First-principles data

NbTaAg$_{6}$Te$_{8}$ (P$\bar{4}$m2, #115) / r2SCAN / cell length a: 9.093 Å / lattice parameter c: 6.429 Å
Ir$_{3}$Ca$_{5}$O$_{12}$ (P$\bar{6}$2m, #189), Ca-site Ga (GaCa) (6-fold site), 1 out of 10 / r2SCAN / cell length a: 9.312 Å / lattice parameter c: 3.180 Å / doped-site bond distance d$_{avg}$, averaged over the 6 nearest neighbours: 2.171 Å / ΔV/V (per-atom volumes): -1.724 %
Zr2MnCu (P4/mmm), Ti substituting for Mn, 1 in 8 / PBEsol / cell length a: 3.198 Å / lattice parameter c: 6.418 Å / doped-site bond distance d$_{avg}$, averaged over the 8 nearest neighbours: 2.815 Å / ΔV/V (per-atom volumes): 1.411 %
Mn$_{2}$CdBr$_{6}$, sheet / PBEsol / cell length a: 6.678 Å / geometric thickness (center to center of the outermost atoms): 3.033 Å
In$_{2}$ZnS$_{2}$Se$_{2}$ (P1, #1), Zn-site Cd (CdZn), 1 out of 5 / r2SCAN / cell length a: 5.634 Å / lattice constant b: 5.682 Å / lattice parameter c: 6.954 Å / doped-site bond distance d$_{avg}$, averaged over the 4 nearest neighbours: 2.596 Å / ΔV/V (per-atom volumes): 1.450 %
La$_{8}$As$_{3}$PSe$_{4}$ (R$\bar{3}$m, #166) / r2SCAN / cell length a: 8.670 Å / lattice parameter c: 21.34 Å
uranium difluoride dioxide, F-site H (HF) in a sheet, 1 out of 14 / PBEsol / cell length a: 4.176 Å / geometric thickness (center to center of the outermost atoms): 3.511 Å / doped-site bond distance d$_{avg}$, averaged over the 6 nearest neighbours: 2.358 Å / relative variation of the area per atom: -0.713 %
Ta4Nb4AsP7 (Cm), Hf substituting for Ta (site 2 of 4), 1 in 8 / r2SCAN / cell length a: 15.29 Å / lattice constant b: 3.355 Å / lattice parameter c: 12.00 Å / doped-site bond distance d$_{avg}$, averaged over the 6 nearest neighbours: 2.592 Å / ΔV/V (per-atom volumes): 0.862 %
Al$_{3}$BP$_{3}$Sb (Amm2, #38), Sb-site Te (TeSb), 1 out of 4 / r2SCAN / cell length a: 3.846 Å / lattice constant b: 7.636 Å / lattice parameter c: 10.92 Å / doped-site bond distance d$_{avg}$, averaged over the 4 nearest neighbours: 2.560 Å / ΔV/V (per-atom volumes): 0.013 %
BiYK$_{2}$S$_{4}$ (P2/m, #10), Bi-site Pb (PbBi), 1 out of 4 / r2SCAN / cell length a: 7.105 Å / lattice constant b: 4.087 Å / lattice parameter c: 7.700 Å / doped-site bond distance d$_{avg}$, averaged over the 6 nearest neighbours: 2.863 Å / ΔV/V (per-atom volumes): 0.090 %
HgBa$_{2}$AsSb (P2$_{1}$/m, #11) / HSE06 / cell length a: 8.177 Å / lattice constant b: 4.742 Å / lattice parameter c: 10.03 Å / density: 5.996 g/cm3 / average nearest-neighbour interatomic distance: 2.870 Å / cell angle beta (conventional cell): 106.8 °
rock-salt zinc monoxide, Zn-site Y (YZn), dopant: Y, 6.25% / r2SCAN / cell length a: 4.335 Å / doped-site bond distance d$_{avg}$, averaged over the 6 nearest neighbours: 2.242 Å / ΔV/V (per-atom volumes): 4.839 %
Zn$_{3}$PdBa$_{4}$ (Pmm2, #25) / r2SCAN / cell length a: 4.708 Å / lattice constant b: 4.781 Å / lattice parameter c: 12.31 Å
Pd$_{2}$PtMg$_{3}$ (P4/mmm, #123), Pd-site Li (LiPd), dopant: Li, 25% / r2SCAN / cell length a: 3.146 Å / lattice parameter c: 9.661 Å / doped-site bond distance d$_{avg}$, averaged over the 12 nearest neighbours: 2.908 Å / ΔV/V (per-atom volumes): 2.332 %
Ba4In2O (I41/amd) / r2SCAN / cell length a: 5.513 Å / lattice parameter c: 30.81 Å
ZnGePAs (Cc, #9) / HSE06 / cell length a: 7.901 Å / lattice constant b: 7.902 Å / lattice parameter c: 6.736 Å / density: 4.733 g/cm3 / average nearest-neighbour interatomic distance: 2.372 Å / cell angle beta (conventional cell): 125.5 °
SnAuNiSb (P3m1, #156), Sn-site Cd (CdSn), 1 out of 9 / r2SCAN / cell length a: 4.132 Å / lattice parameter c: 5.356 Å / doped-site bond distance d$_{avg}$, averaged over the 6 nearest neighbours: 2.782 Å / ΔV/V (per-atom volumes): -0.373 %
Al$_{2}$Cu$_{2}$AgPt$_{3}$ (Pmmm, #47), Cu-site Pd (PdCu), 1 out of 8 / r2SCAN / cell length a: 3.913 Å / lattice constant b: 4.011 Å / lattice parameter c: 7.217 Å / doped-site bond distance d$_{avg}$, averaged over the 12 nearest neighbours: 2.743 Å / ΔV/V (per-atom volumes): 0.758 %
FeSi2 (P4/mmm), Co substituting for Si, 1 in 16 / r2SCAN / cell length a: 2.671 Å / lattice parameter c: 5.146 Å / doped-site bond distance d$_{avg}$, averaged over the 5 nearest neighbours: 2.444 Å / ΔV/V (per-atom volumes): 0.083 %
V5Mo3 (P4/mmm) / r2SCAN / cell length a: 3.043 Å / lattice parameter c: 12.13 Å
MoZr$_{2}$HfC$_{4}$ (C2/m, #12) / PBEsol / cell length a: 10.70 Å / lattice constant b: 3.221 Å / lattice parameter c: 5.573 Å / density: 8.868 g/cm3 / average nearest-neighbour interatomic distance: 2.244 Å / cell angle beta (conventional cell): 100.1 °
NiPuC$_{2}$ (Amm2, #38), C-site S (SC), dopant: S, 12.5% / PBEsol / cell length a: 3.593 Å / lattice constant b: 4.587 Å / lattice parameter c: 6.073 Å / avg. dopant–NN distance: 1.789 Å / ΔV/V (per-atom volumes): 4.683 %
CoTl$_{2}$MgF$_{6}$ (Fm$\bar{3}$m, #225), Co-site Ga (GaCo), 1 out of 4 / r2SCAN / cell length a: 8.222 Å / ΔV/V (per-atom volumes): 0.911 %
tau-manganese aluminum, Mn-site Fe (FeMn), 1 out of 16 / r2SCAN (remark: doubtful: the k-mesh, or the interpolation on it, may be too coarse) / cell length a: 2.703 Å / lattice parameter c: 3.681 Å / doped-site bond distance d$_{avg}$, averaged over the 12 nearest neighbours: 2.658 Å / ΔV/V (per-atom volumes): 0.912 %
rock-salt chromium(III) nitride (Fm$\bar{3}$m, #225), Cr-site As (AsCr), 1 out of 16 / r2SCAN (remark: not the ground state) / cell length a: 4.194 Å / doped-site bond distance d$_{avg}$, averaged over the 6 nearest neighbours: 2.079 Å / ΔV/V (per-atom volumes): 0.816 %
ReMo$_{4}$S$_{9}$Te (Cm, #8) / r²SCAN+D3(BJ) / cell length a: 18.00 Å / lattice constant b: 3.231 Å / lattice parameter c: 9.732 Å / density: 5.807 g/cm3 / average nearest-neighbour interatomic distance: 2.411 Å / cell angle beta (conventional cell): 94.95 °
Ga$_{2}$Y$_{4}$N (I4/mmm, #139) / r2SCAN / cell length a: 4.640 Å / lattice parameter c: 15.15 Å / density: 5.183 g/cm3 / average nearest-neighbour interatomic distance: 2.579 Å / separation of the closest pair of atoms: 2.320 Å
copper germanium sulphide (Imm2, #44), Cu-site Mg (MgCu), 1 out of 10 / r2SCAN / cell length a: 3.864 Å / lattice constant b: 11.13 Å / lattice parameter c: 5.229 Å / doped-site bond distance d$_{avg}$, averaged over the 4 nearest neighbours: 2.436 Å / ΔV/V (per-atom volumes): 2.437 %
SnTi3O7 (P21/m), Ag substituting for Sn, 1 in 4 / r2SCAN / cell length a: 6.565 Å / lattice constant b: 3.753 Å / lattice parameter c: 10.74 Å / doped-site bond distance d$_{avg}$, averaged over the 5 nearest neighbours: 2.531 Å / ΔV/V (per-atom volumes): -0.518 %
LiNbO3-type zinc metagermanate, Zn-site Co (CoZn), 1 out of 8 / r2SCAN / cell length a: 5.018 Å / lattice parameter c: 13.05 Å / doped-site bond distance d$_{avg}$, averaged over the 3 nearest neighbours: 2.003 Å / ΔV/V (per-atom volumes): 0.080 %
Al$_{3}$NiIr$_{2}$Y$_{3}$ (P31m, #157) / r2SCAN / cell length a: 6.874 Å / lattice parameter c: 4.087 Å
Ga$_{4}$PdPt$_{3}$Ba$_{2}$ (C222, #21) / PBEsol / cell length a: 6.297 Å / lattice constant b: 6.345 Å / lattice parameter c: 10.23 Å